DFT results

r2SCAN run on amorphous form of InGaZnO4, O atom (bonded to 2 Ga and 1 Zn; 3.92 Å from the defect) at an O vacancy (charge 0; the missing O was bonded to 1 Ga and 3 Zn; nearest metals Zn at 1.7 Å, Zn at 1.8 Å, Ga at 1.8 Å, Zn at 2.6 Å and In at 3.4 Å) (remark: not checked against measurements; a learned potential made the glass; with the core hole its sign may differ) finished: O 1s XPS binding energy shift (initial-state approximation) referenced to the mean of all O sites in the defect-free film = 0.08 eV, ΔEB(O 1s, initial state) with respect to the same site in the defect-free cell = -0.02 eV